tetradymite-type Sb$_{2}$SeTe$_{2}$ (-0.75% equibiaxial strain in (0001)) was studied in PBE+D3(BJ), where its lattice strain Δd/d$_{0}$ of the (0001) planes equals 0.799 %.

Pt2Se3Te [P3m1] (-2.4% biaxial strain in the (0001) plane) was studied in rev-vdW-DF2, where its lattice strain Δd/d$_{0}$ of the (0001) planes equals 1.701 %.

Within DFT (LDA), GaAlSb$_{2}$ [R3m] (-2% equibiaxial strain in (0001)) is found to have a lattice strain Δd/d$_{0}$ of the (0001) planes of 1.130 %.

Within DFT-PBEsol, La$_{2}$YLuO$_{6}$ [P3m1] (-0.75% equibiaxial strain in (0001)) is found to have a lattice strain Δd/d$_{0}$ of the (0001) planes of 0.873 %.

Within PBE+D3(BJ), In$_{2}$Ga$_{2}$SSe$_{3}$ [P3m1] (+1% equibiaxial strain in (0001)) is found to have a lattice strain Δd/d$_{0}$ of the (0001) planes of -0.703 %.

SnPtS$_{3}$Se [P3m1] (-2.4% equibiaxial strain in (0001)) was studied in PBE+D3(BJ), where its lattice strain Δd/d$_{0}$ of the (0001) planes equals 2.555 %.

TaZn2 [P63/mmc] (-1% biaxial strain in the (0001) plane) was studied in DFT-PBE, where its lattice strain Δd/d$_{0}$ of the (0001) planes equals 0.694 %.

Within DFT (r2SCAN), Hf$_{3}$TiAl$_{2}$C$_{2}$ [P$\bar{3}$m1] (-0.75% equibiaxial strain in (0001)) is found to have a lattice strain Δd/d$_{0}$ of the (0001) planes of 0.352 %.

InGaPAs [R3m] (+1% equibiaxial strain in (0001)) was studied in DFT-PBE, where its lattice strain Δd/d$_{0}$ of the (0001) planes equals -0.478 %.

Within PBE+D3(BJ), CdI2-type HfSe$_{2}$ (-0.75% equibiaxial strain in (0001)) is found to have a lattice strain Δd/d$_{0}$ of the (0001) planes of 0.280 %.

Sr$_{2}$BN$_{2}$Br [R$\bar{3}$m] (-1% equibiaxial strain in (0001)) was studied in DFT-PBEsol, where its lattice strain Δd/d$_{0}$ of the (0001) planes equals 0.839 %.

delafossite AgInO2 [R-3m] (+0.5% biaxial strain in the (0001) plane) was studied in DFT-PBEsol, where its lattice strain Δd/d$_{0}$ of the (0001) planes equals -0.286 %.

Within DFT-PBE, SnPbSi6 [R3m] (-1.5% biaxial strain in the (0001) plane) is found to have a lattice strain Δd/d$_{0}$ of the (0001) planes of 0.760 %.

Within DFT-PBE, HfZrMo4N6 [R3] (+0.8% biaxial strain in the (0001) plane) is found to have a lattice strain Δd/d$_{0}$ of the (0001) planes of -0.393 %.

Within DFT-PBE, NaInO$_{2}$ [R$\bar{3}$m] (+1.6% equibiaxial strain in (0001)) is found to have a lattice strain Δd/d$_{0}$ of the (0001) planes of -0.891 %.

LiGaSSe [P3m1] (-1% equibiaxial strain in (0001)) was studied in PBE+D3(BJ), where its lattice strain Δd/d$_{0}$ of the (0001) planes equals 0.445 %.

GeSb$_{2}$SeTe$_{3}$ [R3m] (+1.6% equibiaxial strain in (0001)) was studied in rev-vdW-DF2, where its lattice strain Δd/d$_{0}$ of the (0001) planes equals -1.812 %.

Within DFT-PBEsol, InAlO$_{3}$ [R3] (+2.25% equibiaxial strain in (0001)) is found to have a lattice strain Δd/d$_{0}$ of the (0001) planes of -1.261 %.

Within PBE+D3(BJ), Al$_{4}$Se$_{3}$S [P3m1] (+1.5% equibiaxial strain in (0001)) is found to have a lattice strain Δd/d$_{0}$ of the (0001) planes of -0.846 %.

Ti$_{2}$AlN [P6$_{3}$/mmc] (-1.6% equibiaxial strain in (0001)) was studied in DFT-PBE, where its lattice strain Δd/d$_{0}$ of the (0001) planes equals 0.994 %.

Within DFT-PBE, Fe$_{2}$Ni [P$\bar{3}$m1] (-1% equibiaxial strain in (0001)) is found to have a lattice strain Δd/d$_{0}$ of the (0001) planes of 0.542 %.

ScBiFe$_{2}$O$_{6}$ [R3] (+1.5% equibiaxial strain in (0001)) was studied in DFT-PBEsol, where its lattice strain Δd/d$_{0}$ of the (0001) planes equals -1.941 %.

BiIn$_{3}$O$_{6}$ [R3] (+1% equibiaxial strain in (0001)) was studied in DFT-PBEsol, where its lattice strain Δd/d$_{0}$ of the (0001) planes equals -1.159 %.

ScInO$_{3}$ [R3c] (-1% equibiaxial strain in (0001)) was studied in DFT-PBEsol, where its lattice strain Δd/d$_{0}$ of the (0001) planes equals 1.049 %.

Within PBE+D3(BJ), WMoS$_{2}$Se$_{2}$ [P$\bar{6}$m2] (+3% equibiaxial strain in (0001)) is found to have a lattice strain Δd/d$_{0}$ of the (0001) planes of -1.032 %.

ZrVTa2Ti2C6 [P3m1] (-2% biaxial strain in the (0001) plane) was studied in DFT-PBEsol, where its lattice strain Δd/d$_{0}$ of the (0001) planes equals 1.304 %.

Mo$_{2}$S$_{2}$SeTe [P3m1] (+3% equibiaxial strain in (0001)) was studied in PBE+D3(BJ), where its lattice strain Δd/d$_{0}$ of the (0001) planes equals -1.091 %.

Within DFT-PBEsol, Cr$_{4}$AlSnC$_{2}$ [P$\bar{6}$m2] (-1.2% equibiaxial strain in (0001)) is found to have a lattice strain Δd/d$_{0}$ of the (0001) planes of 0.834 %.

Within DFT (LDA), NiPtF$_{6}$ [R$\bar{3}$] (+0.75% equibiaxial strain in (0001)) is found to have a lattice strain Δd/d$_{0}$ of the (0001) planes of -0.730 %.

Au$_{2}$AgIn$_{2}$ [P3m1] (+1.5% equibiaxial strain in (0001)) was studied in PBE+D3(BJ), where its lattice strain Δd/d$_{0}$ of the (0001) planes equals -1.564 %.

Within PBE+D3(BJ), BiSbSe$_{2}$Te [R3m] (-1.5% equibiaxial strain in (0001)) is found to have a lattice strain Δd/d$_{0}$ of the (0001) planes of 1.639 %.

WMoS$_{4}$ [P$\bar{3}$m1] (+1% equibiaxial strain in (0001)) was studied in PBE+D3(BJ), where its lattice strain Δd/d$_{0}$ of the (0001) planes equals -0.324 %.